Compound & Case & Method & Remark & Result \\
\hline
clean Si(001)-2x1 & reaction Ga(C2H5)3(g) → Ga(C2H5)2* + C2H5* (dissociative adsorption; the two halves go to facing atoms of two dimer rows) at whichever two nearby dimer atoms give the lowest path (bare Si and bare Si), in-plane supercell area 2.36 nm² & HSE06-D3(BJ)//r²SCAN+rVV10 & not checked against measurements & reactant adsorption energy (negative if bound) -1.33 eV; reaction energy for the lowest-energy site found, from separated reactants to product -3.35 eV \\
α-cristobalite SiO2(101) surface with a single-silanol density of 4.9 nm⁻² & reaction O-SiH(NMe2)2* + H → O-SiH(NMe2)* + HNMe2 (ligand's removal by a hydrogen atom; following O-H* + SiH(NMe2)3 → O-SiH(NMe2)2* + HNMe2; the grafted Si is bonded to one O of the surface), in-plane supercell area 1.63 nm² & r²SCAN+rVV10 & not checked against measurements & reactant adsorption energy (negative if bound) -0.13 eV; ΔE_rxn from the separated reactants to the separated products 0.24 eV \\
otherwise H-passivated Ge(110) surface & reaction NH3(g) → NH2* + H* (dissociative adsorption) at two bonded surface atoms (bare Ge and bare Ge), in-plane supercell area 1.36 nm² & HSE06-D3(BJ)//r²SCAN+rVV10 with a ωB97M-V cluster correction & not checked against measurements & reactant adsorption energy (negative if bound) -1.25 eV; product energy referenced to the separated reactants -1.25 eV \\
H-covered Si(001)-2×1 & reaction Cl(g) + H* → HCl(g) (abstraction by a radical) at a surface Si atom, 2.36 nm² cell & HSE06-D3(BJ)//r²SCAN+rVV10 & not checked against measurements; an electron probably moves on adsorption; other bonds change too; the surface has already gained unpaired spins & reactant adsorption energy (negative if bound) -1.79 eV \\
pristine wurtzite ZnO(10-10) & ligand transfer O* + SO2Cl2 → O-SO2Cl* + Cl*, which hands Cl to a top Zn atom (originally bonded to 3 O), 1.34 nm² slab cell & HSE06-D3(BJ)//r²SCAN+rVV10 & not checked against measurements & reactant adsorption energy before reaction (negative means binding) -0.79 eV; energy of reaction, separated reactants to product -3.30 eV \\
otherwise hydrogen-terminated Ge(001) 2x1 surface & reaction Si2H6(g) → SiH3* + SiH3* (dissociative adsorption; SiH3 goes to the Ge atom and SiH3 to the Sn atom) at the two atoms of one dimer (bare Ge and bare Sn), in-plane supercell area 2.56 nm² & rev-vdW-DF2//r²SCAN+rVV10 & not checked against measurements & reactant adsorption energy (negative if bound) -0.40 eV; product energy referenced to the separated reactants -1.42 eV \\
hydroxylated MgO(111) with 13.1 bridging OH per nm² & reaction O-H* + SiMe3(NMe2) → O-SiMe3* + HNMe2 (first ligand exchange), in-plane supercell area 0.91 nm² & ωB97M-V//r²SCAN+rVV10 & not checked against measurements & reactant adsorption energy (negative if bound) -0.65 eV \\
hydroxylated rutile SnO2(110) with terminal OH at 4.7 nm⁻² and bridging OH at 4.7 nm⁻² & reaction OH* + CF3COOH → O2CCF3* + H2O (surface group's replacement), in-plane supercell area 1.29 nm² & RPBE//r²SCAN+rVV10 & not checked against measurements; sensitive to the slab's thickness & reactant adsorption energy (negative if bound) -0.13 eV; ΔE_rxn from the separated reactants to the separated products 0.36 eV; reaction energy at the most stable site found, from separated reactants to separated products 0.10 eV; reaction energy to the adsorbed product state, referenced to the separated reactants, before desorption 0.19 eV; energy of desorption of the gaseous product 0.16 eV \\
aminated monoclinic HfO2(001), with 3.8 bridging NH2 and 3.8 bridging OH per nm² & reaction N-H* + Hf(NMe2)4 → N-Hf(NMe2)3* + HNMe2 (first ligand exchange), in-plane supercell area 1.06 nm² & RPBE//r²SCAN+rVV10 & not checked against measurements & reactant adsorption energy (negative if bound) 2.11 eV; ΔE_rxn from the separated reactants to the separated products 0.63 eV; reaction energy at the most stable site found, from separated reactants to separated products 1.12 eV; reaction energy to the adsorbed product state, referenced to the separated reactants, before desorption 1.89 eV; energy of desorption of the gaseous product -1.27 eV \\
Cl-covered Si(001)-2×1 & reaction Si2H6(g) + Cl* → SiH3* + SiH3Cl(g) (exchange with a surface group; the two bonds swap partners) at a surface Ge atom next to Si, in-plane supercell area 2.36 nm² & r²SCAN+rVV10 & not checked against measurements & reactant adsorption energy (negative if bound) -0.23 eV; ΔE_rxn from the separated reactants to the separated products -0.68 eV; reaction energy to the adsorbed product state, referenced to the separated reactants, before desorption -0.56 eV \\
uncovered In0.5Ga0.5As (110) crystal face & etch step HF(g) → F (on 1 In) + H (on 1 As) (HF splitting its H-F bond, starting over In and As), A_cell = 1.46 nm² & r²SCAN+rVV10 & not checked against measurements; the alloy is an ordered stand-in & E_ads of the reactant (negative if bound) -0.63 eV; relative energy of the product (separated reactants = 0) -0.54 eV; energy of the same dissociation (from the separated reactants to its lowest product found, which may be bonded otherwise than in the equation) -0.67 eV \\
otherwise H-covered GaN(0001) & reaction NH3(g) + C2H5* → NH2* + C2H6(g) (exchange with a surface group; the molecule's H atom bonds to the surface group's C atom, and the rest of the molecule stays on the surface) at a surface Ga atom, H on three top atoms in four, a neighbouring Ga bears H, 1.05 nm² cell & HSE06-D3(BJ)//r²SCAN+rVV10 & not checked against measurements & reactant adsorption energy (negative if bound) -1.93 eV; ΔE_rxn from the separated reactants to the separated products -0.58 eV; reaction energy to the adsorbed product state, referenced to the separated reactants, before desorption -1.09 eV; energy of desorption of the gaseous product 0.51 eV \\
β-Si3N4(0001) with mixed NH2 (6.0 per nm²) and NH (6.0 per nm²) termination & reaction Hf-N-H* + Si2Cl6 → Hf-N-Si(SiCl3)Cl2* + HCl (next cycle's ligand exchange; following N-H* + HfCl4 → N-HfCl3* + HCl and then N-HfCl3* + NH3 → N-HfCl2(NH2)* + HCl and then N-HfCl2(NH2)* + NH3 → N-HfCl(NH2)2* + HCl and then N-HfCl(NH2)2* + NH3 → N-Hf(NH2)3* + HCl; the grafted Hf is bonded to one N and two NH2 of the surface; SiCl3 = trichlorosilyl), in-plane supercell area 1.50 nm² & ωB97M-V//r²SCAN+rVV10 & not checked against measurements & reactant adsorption energy (negative if bound) -1.93 eV; ΔE_rxn from the separated reactants to the separated products -0.73 eV; reaction energy at the most stable site found, from separated reactants to separated products -1.36 eV \\
otherwise H-covered 4H-SiC(0001) with bilayer steps & reaction SiCl3CH3(g) → SiCl2CH3* + Cl* (dissociative adsorption; SiCl2CH3 goes to the C atom and Cl to the Si atom) at an atom of a step's edge and a top atom bonded to it (bare C and bare Si), 2.62 nm² cell & r²SCAN+rVV10 & not checked against measurements & reactant adsorption energy (negative if bound) -0.73 eV; product energy referenced to the separated reactants -1.96 eV \\
hydroxylated α-Al2O3(0001), with 15.3 bridging OH per nm² & reaction O-SiMe3* + AlMe3 → O-AlMe2* + SiMe4 (inhibitor's displacement; following O-H* + SiMe3(NMe2) → O-SiMe3* + HNMe2; the grafted Si is bonded to one O of the surface), 1.37 nm² cell & RPBE//r²SCAN+rVV10 & not checked against measurements & reactant adsorption energy (negative if bound) 0.90 eV; reaction energy at the most stable site found, from separated reactants to separated products -1.53 eV \\